Simulation summary

Q: What does r2SCAN+rVV10 give for vanadium substituting for hafnium in monoclinic hafnium zirconium titanium selenide Hf$_2$ZrTiSe$_8$ in #12 (substitution level 1/8) (remark: doubtful: the moment doesn't fit the electron count, so bands are partly filled on this k-mesh)?
A: The net spin moment of the cell is 1.75 μB and the largest spin moment on one atom is 1.718 μB.

Task: estimate the DFT (LDA) result for the neutral bismuth self-interstitial ($\mathrm{Bi_{i}}$) in monoclinic strontium bismuth oxide Sr$_4$Bi$_2$O in #11 (28-atom supercell) (remark: doubtful).
Answer: net spin moment of the cell 0.363 μB and largest spin moment on one atom 0.075 μB

Q: What does DFT-r2SCAN give for zinc substituting for platinum ($\mathrm{Zn_{Pt}}$) (next to 4 Mn and 8 Pt) in tetragonal intermetallic YMnPt$_6$ in #123 (substitution level 1/24) (remark: doubtful)?
A: The net spin moment of the cell is 18.45 μB.

Q: What does PBEsol+U give for Cl substituting for Br in CsScMnBr6 in P312 (16.7% Cl)?
A: The net spin moment of the cell is 5 μB and the largest spin moment on one atom is 4.607 μB.

Task: estimate the DFT (LDA) result for antimony substituting for cadmium ($\mathrm{Sb_{Cd}}$) (site 5 of 5) in triclinic Cd$_5$Zn$_5$S$_8$Te$_2$ in #1 (substitution level 1/10) (remark: doubtful: the moment doesn't fit the electron count, so bands are partly filled on this k-mesh).
Answer: net spin moment of the cell 0.889 μB and largest spin moment on one atom 0.502 μB

Task: estimate the DFT (LDA) result for a neutral vacant indium site ($\mathrm{Va_{In}}$) (site 3 of 5) in monoclinic indium gallium nitride In$_5$GaN$_6$ in #8 (36-atom supercell).
Answer: net spin moment of the cell 2.991 μB and largest spin moment on one atom 0.768 μB

Q: What does TASK give for selenium substituting for magnesium ($\mathrm{Se_{Mg}}$) in orthorhombic magnesium vanadium oxide MgVO$_3$ in #63 (substitution level 1/8)?
A: The net spin moment of the cell is 6 μB and the largest spin moment on one atom is 1.128 μB.

Q: What does vdW-DF-C09 give for the neutral oxygen interstitial ($\mathrm{O_{i}}$) in orthorhombic tin zinc selenide SnZnSe$_2$ in #59 (32-atom supercell)?
A: The net spin moment of the cell is 0.001 μB and the largest spin moment on one atom is 0.000 μB.

Q: What does DFT-r2SCAN give for hydrogen substituting for oxygen ($\mathrm{H_{O}}$) (site 3 of 3) in hexagonal perovskite Ba$_5$Ta$_4$O$_{15}$ (substitution level 1/15) (remark: doubtful: the moment doesn't fit the electron count, so bands are partly filled on this k-mesh)?
A: The net spin moment of the cell is 0.875 μB and the largest spin moment on one atom is 0.235 μB.

Task: estimate the DFT-HSE06 result for O substituting for N (site 6 of 7) in HfTi3Cr3N7 in I4mm (7.14% O) (remark: not the ground state).
Answer: net spin moment of the cell 17.12 μB and largest spin moment on one atom 2.877 μB

Q: What does DFT-PBEsol give for iron substituting for cadmium ($\mathrm{Fe_{Cd}}$) in chalcopyrite cadmium silicon diarsenide (substitution level 1/8)?
A: The net spin moment of the cell is 3.956 μB and the largest spin moment on one atom is 3.012 μB.

Q: What does DFT-HSE06 give for a neutral Cl vacancy (next to 2 Cl) in Rb2AgCl7 in C2/m (40-atom cell)?
A: The net spin moment of the cell is 1 μB and the largest spin moment on one atom is 0.427 μB.

Task: estimate the rev-vdW-DF2 result for manganese substituting for niobium ($\mathrm{Mn_{Nb}}$) in fergusonite lutetium orthoniobate (substitution level 1/4).
Answer: net spin moment of the cell 2 μB and largest spin moment on one atom 1.592 μB

Task: estimate the DFT-HSE06 result for lithium substituting for magnesium ($\mathrm{Li_{Mg}}$) in α-dimagnesium tricarbide (substitution level 1/16) (remark: doubtful).
Answer: net spin moment of the cell 0.249 μB and largest spin moment on one atom 0.028 μB

Task: estimate the DFT (LDA) result for cobalt substituting for magnesium ($\mathrm{Co_{Mg}}$) in wurtzite magnesium telluride (substitution level 1/24).
Answer: net spin moment of the cell 3 μB and largest spin moment on one atom 2.287 μB

Q: What does PBEsol+SOC give for Nb substituting for Al in zinc-blende AlAs in F-43m (1 in 27)?
A: The net spin moment of the cell is 1.993 μB, the largest spin moment on one atom is 1.246 μB and the largest orbital moment on one atom, in size is 0.066 μB.

Q: What does DFT-PBEsol give for the neutral hydrogen interstitial ($\mathrm{H_{i}}$) in rhombohedral magnesium zinc tungsten oxide MgZn$_2$WO$_6$ in #146 (40-atom supercell) (remark: doubtful: the moment doesn't fit the electron count, so bands are partly filled on this k-mesh)?
A: The net spin moment of the cell is 0.852 μB and the largest spin moment on one atom is 0.172 μB.

Task: estimate the DFT-PBEsol result for aluminum substituting for lead ($\mathrm{Al_{Pb}}$) (site 1 of 2) in monoclinic strontium calcium lead telluride SrCaPb$_2$Te$_4$ in #10 (substitution level 1/8) (remark: doubtful).
Answer: net spin moment of the cell 0.333 μB and largest spin moment on one atom 0.110 μB

Q: What does DFT-r2SCAN give for vanadium substituting for titanium in orthorhombic cesium sodium titanium oxide CsNaTiO$_3$ in #63 (substitution level 1/8)?
A: The net spin moment of the cell is 1 μB and the largest spin moment on one atom is 0.773 μB.

Q: What does DFT-PBEsol give for a neutral As vacancy (site 1 of 6) in Ga4PAs3 in P3m1 (48-atom cell) (remark: doubtful)?
A: The net spin moment of the cell is 0.249 μB and the largest spin moment on one atom is 0.026 μB.

Task: estimate the r2SCAN+rVV10 result for hafnium substituting for lutetium ($\mathrm{Hf_{Lu}}$) in orthorhombic lanthanum lutetium oxide (substitution level 1/8).
Answer: net spin moment of the cell 1 μB and largest spin moment on one atom 0.234 μB

Q: What does r2SCAN+rVV10 give for magnesium substituting for silicon ($\mathrm{Mg_{Si}}$) in orthorhombic silicon(IV) selenide (substitution level 1/12) (remark: doubtful: the moment doesn't fit the electron count, so bands are partly filled on this k-mesh)?
A: The net spin moment of the cell is 1.785 μB and the largest spin moment on one atom is 0.155 μB.

Q: What does BLYP give for K substituting for Sr in SrCa2WN4 in Pmn21 (1 in 4)?
A: The net spin moment of the cell is 0.994 μB and the largest spin moment on one atom is 0.141 μB.

Q: What does DFT-PBEsol give for a neutral vacant cadmium site ($\mathrm{Va_{Cd}}$) (site 1 of 6) in trigonal cadmium zinc sulfide Cd$_3$ZnS$_4$ in #156 (48-atom supercell) (remark: doubtful: the moment doesn't fit the electron count, so bands are partly filled on this k-mesh)?
A: The net spin moment of the cell is 0.658 μB and the largest spin moment on one atom is 0.103 μB.

Task: estimate the PBEsol+D3(BJ) result for a neutral vacant cadmium site ($\mathrm{Va_{Cd}}$) in tetragonal magnesium cadmium sulfide MgCdS$_2$ in #115 (32-atom supercell).
Answer: net spin moment of the cell 1.986 μB and largest spin moment on one atom 0.192 μB

Q: What does DFT-r2SCAN give for a neutral vacant rhodium site ($\mathrm{Va_{Rh}}$) (next to 4 Co and 8 Rh) in orthorhombic intermetallic FeRh$_4$Co in #47 (48-atom supercell) (remark: doubtful)?
A: The net spin moment of the cell is 5.454 μB.

Q: What does DFT-PBEsol give for europium substituting for lanthanum ($\mathrm{Eu_{La}}$) (site 1 of 2) in triclinic lanthanum tungsten oxide La$_2$W$_2$O$_9$ in #2 (substitution level 1/4)?
A: The net spin moment of the cell is 6 μB and the largest spin moment on one atom is 6.088 μB.

Q: What does DFT-PBEsol give for bismuth substituting for tin ($\mathrm{Bi_{Sn}}$) in tetragonal copper aluminum tin selenide CuAlSnSe$_4$ in #82 (substitution level 1/5)?
A: The net spin moment of the cell is 0.957 μB and the largest spin moment on one atom is 0.085 μB.

Q: What does r2SCAN+D3(BJ)-ATM give for a neutral vacant rubidium site ($\mathrm{Va_{Rb}}$) in rhombohedral rubidium scandium indium chloride Rb$_2$ScInCl$_6$ in #148 (30-atom supercell)?
A: The net spin moment of the cell is 1 μB and the largest spin moment on one atom is 0.386 μB.

Q: What does DFT-r2SCAN give for a neutral F vacancy (site 5 of 6) in CaTl2HgF6 in P1 (30-atom cell)?
A: The net spin moment of the cell is 1 μB and the largest spin moment on one atom is 0.250 μB.

Task: estimate the r2SCAN+rVV10 result for chromium substituting for germanium ($\mathrm{Cr_{Ge}}$) in stannite copper cadmium germanium selenide in #121 (substitution level 1/5).
Answer: net spin moment of the cell 2 μB and largest spin moment on one atom 2.704 μB

Q: What does r2SCAN+D3(BJ) give for a neutral N vacancy (site 2 of 5) in Sr3Ga3N5 in P-1 (44-atom cell)?
A: The net spin moment of the cell is 1 μB and the largest spin moment on one atom is 0.084 μB.